According to r²SCAN, an O atom (of a hydroxyl; neighbours Zn at 1.99 Å (which has 4 O), Zn at 2.14 Å (5 O), In at 2.39 Å (6 O); H at 0.975 Å; 0.97 Å from the defect) at interstitial H (charge -1; as a hydroxyl; nearest metals Zn at 2.4 Å, In at 2.5 Å, Zn at 2.6 Å, In at 2.7 Å and Zn at 2.7 Å) in amorphous oxide of In and Zn in the atomic ratio 1:2 (remark: such values missed their lab check; a learned potential made the glass; it may ionize in a larger cell; metals trap two of the electrons, and in HSE06 such forms are almost never as stable as charge +1) has an oxygen-17 quadrupolar coupling C_Q of -6.35 MHz and a ηQ of 0.16. At the r²SCAN level, an O atom (bonded to 3 In; 2.84 Å from the defect) at interstitial H (charge -1; as a hydroxyl; nearest metals Ga at 2.3 Å, In at 2.3 Å, In at 2.6 Å, In at 2.9 Å and Ga at 2.9 Å) in amorphous 3:2:1 indium-gallium-zinc oxide (remark: such values missed their lab check; a learned potential made the glass; it may ionize in a larger cell; metals trap two of the electrons, and in HSE06 such forms are almost never as stable as charge +1) shows an oxygen-17 quadrupolar coupling C_Q of 5.58 MHz and a ηQ of 0.14. According to LAK on r2SCAN geometries, an O atom (bonded to 1 In and 2 Zn; to 1 In and 3 Zn without the defect; 3.54 Å from the defect) at an O vacancy holding one H (charge +1; as H on metal; the missing O was bonded to 2 In and 1 Zn; nearest metals Zn at 1.8 Å, In at 2.1 Å, In at 2.6 Å, In at 3.7 Å and Zn at 3.8 Å) in amorphous In-Zn oxide (In:Zn = 2:1) (remark: such values missed their lab check; a learned potential made the glass; includes a lasting rearrangement of the glass) has an oxygen-17 quadrupolar coupling C_Q of 2.00 MHz. At the HSE06 on r2SCAN geometries level, an O atom (bonded to 4 Ga; 3.90 Å from the defect) at an O vacancy (charge +2; the missing O was bonded to 4 Ga; nearest metals Ga at 2.1 Å, Ga at 2.2 Å, Ga at 2.3 Å, Ga at 2.5 Å and Ga at 3.4 Å) in amorphous Ga2O3 (remark: such values missed their lab check; a learned potential made the glass) shows an oxygen-17 quadrupolar coupling C_Q of 3.65 MHz. According to HSE06 on r2SCAN geometries, an O atom (bonded to 2 Ga and 1 Zn at 1.84 to 1.96 Å) (the higher in coupling of 2 such) in amorphous Ga-Zn oxide (Ga:Zn = 2:1) (defect-free, quenched sample 8) (remark: such values missed their lab check; a learned potential made the glass) has an oxygen-17 quadrupolar coupling C_Q of 5.77 MHz. According to HSE06 on r2SCAN geometries, an O atom (bonded to 1 In and 2 Ga at 1.82 to 2.18 Å) in amorphous oxide of In and Ga in the atomic ratio 1:2 (defect-free, quenched sample 4) (remark: such values missed their lab check; a learned potential made the glass) has an oxygen-17 quadrupolar coupling C_Q of 5.56 MHz. According to HSE06 on r2SCAN geometries, an O atom (bonded to 2 In and 1 Ga; 3.53 Å from the defect) at an O vacancy holding one H (charge -1; as H on metal; the missing O was bonded to 2 In and 2 Ga; nearest metals In at 1.6 Å, In at 2.1 Å, Ga at 2.2 Å, Ga at 2.3 Å and Zn at 3.4 Å) in amorphous 2:3:1 indium-gallium-zinc oxide (remark: such values missed their lab check; a learned potential made the glass; metals trap two of the electrons, and in HSE06 such forms are almost never as stable as charge +1) has an oxygen-17 quadrupolar coupling C_Q of 4.23 MHz. At the LAK on r2SCAN geometries level, an O atom (bonded to 4 In; 3.29 Å from the defect) at interstitial H (charge -1; as a hydroxyl; nearest metals In at 2.6 Å, In at 2.7 Å, In at 2.7 Å, In at 3.0 Å and In at 3.1 Å) in amorphous 4:1:1 indium-gallium-zinc oxide (remark: such values missed their lab check; a learned potential made the glass; it may ionize in a larger cell; metals trap two of the electrons, and in HSE06 such forms are almost never as stable as charge +1; the sign means little, as η is near 1) shows an oxygen-17 quadrupolar coupling C_Q of 2.21 MHz. At the HSE06 on r2SCAN geometries level, an O atom (bonded to 1 Ga and 3 Zn; 3.32 Å from the defect) at an O vacancy holding one H (charge -1; as H on metal; the missing O was bonded to 1 Ga and 3 Zn; nearest metals Ga at 1.7 Å, Zn at 1.9 Å, Zn at 2.1 Å, Zn at 2.3 Å and Ga at 3.5 Å) in amorphous oxide of Ga and Zn in the atomic ratio 1:2 (remark: such values missed their lab check; a learned potential made the glass; metals trap two of the electrons, and in HSE06 such forms are almost never as stable as charge +1) shows an oxygen-17 quadrupolar coupling C_Q of 2.75 MHz. At the HSE06 on r2SCAN geometries level, an O atom (bonded to 1 In and 2 Ga at 1.84 to 2.14 Å) in amorphous 1:4:1 indium-gallium-zinc oxide (defect-free, quenched sample 8) (remark: such values missed their lab check; a learned potential made the glass) shows an oxygen-17 quadrupolar coupling C_Q of 5.55 MHz. According to HSE06 on r2SCAN geometries, an O atom (bonded to 2 Ga and 1 Zn at 1.79 to 2.03 Å) in amorphous oxide of Ga and Zn in the atomic ratio 1:1 (defect-free, quenched sample 3) (remark: such values missed their lab check; a learned potential made the glass) has an oxygen-17 quadrupolar coupling C_Q of -4.50 MHz. At the LAK on r2SCAN geometries level, an O atom (bonded to 3 Ga; 2.84 Å from the defect) at an O vacancy (charge +2; the missing O was bonded to 3 Ga; nearest metals Ga at 2.0 Å, Ga at 2.0 Å, Ga at 2.3 Å, Ga at 2.8 Å and Ga at 3.0 Å) in amorphous oxide of In and Ga in the atomic ratio 1:5 (remark: such values missed their lab check; a learned potential made the glass) shows an oxygen-17 quadrupolar coupling C_Q of 5.35 MHz. At the HSE06 on r2SCAN geometries level, an O atom (bonded to 1 In, 1 Ga and 2 Zn at 1.89 to 2.20 Å) in amorphous In-Ga-Zn oxide (In:Ga:Zn = 2:1:3) (defect-free, quenched sample 5) (remark: such values missed their lab check; a learned potential made the glass) shows an oxygen-17 quadrupolar coupling C_Q of 3.53 MHz. At the r²SCAN level, an O atom (bonded to 4 In; 2.92 Å from the defect) at an O vacancy holding one H (charge +1; as H on metal; the missing O was bonded to 3 In; nearest metals In at 2.1 Å, In at 2.3 Å, In at 2.4 Å, Zn at 3.1 Å and In at 3.8 Å) in amorphous In-Zn oxide (In:Zn = 5:1) (remark: such values missed their lab check; a learned potential made the glass) shows an oxygen-17 quadrupolar coupling C_Q of 1.28 MHz and a ηQ of 0.56. According to HSE06 on r2SCAN geometries, an O atom (bonded to 3 Ga at 1.83 to 1.94 Å) in amorphous oxide of Ga and Zn in the atomic ratio 5:1 (defect-free, quenched sample 4) (remark: such values missed their lab check; a learned potential made the glass; the sign means little, as η is near 1) has an oxygen-17 quadrupolar coupling C_Q of 4.99 MHz. At the HSE06 on r2SCAN geometries level, an O atom (bonded to 1 In and 2 Ga; 3.43 Å from the defect) at an O vacancy (charge 0; the missing O was bonded to 2 In and 1 Ga; nearest metals Ga at 1.7 Å, In at 1.9 Å, In at 2.4 Å, In at 3.0 Å and Ga at 3.1 Å) in amorphous oxide of In and Ga in the atomic ratio 2:1 (remark: such values missed their lab check; a learned potential made the glass) shows an oxygen-17 quadrupolar coupling C_Q of 4.49 MHz. According to LAK on r2SCAN geometries, an O atom (bonded to 2 In, 1 Ga and 1 Zn; 3.57 Å from the defect) at an O vacancy with one H 3.2 Å away (charge -1; as H on metal; the missing O was bonded to 3 In and 1 Ga; the metals nearest to the vacant site are Zn at 1.4 Å, In at 1.8 Å, In at 2.3 Å, Ga at 3.0 Å and Ga at 3.5 Å) in amorphous InGaZnO4 of low density (5.53 g/cm³) (remark: such values missed their lab check; a learned potential made the glass; metals trap two of the electrons, and in HSE06 such forms are almost never as stable as charge +1; includes a lasting rearrangement of the glass) has an oxygen-17 quadrupolar coupling C_Q of -1.66 MHz. According to LAK on r2SCAN geometries, an O atom (bonded to 1 In and 3 Zn; 3.75 Å from the defect) at interstitial H (charge -1; as a hydroxyl; nearest metals Zn at 2.3 Å, Zn at 2.3 Å, Zn at 2.6 Å, In at 2.6 Å and In at 2.6 Å) in amorphous In-Zn oxide (In:Zn = 1:5) (remark: such values missed their lab check; a learned potential made the glass; metals trap two of the electrons, and in HSE06 such forms are almost never as stable as charge +1) has an oxygen-17 quadrupolar coupling C_Q of 1.71 MHz.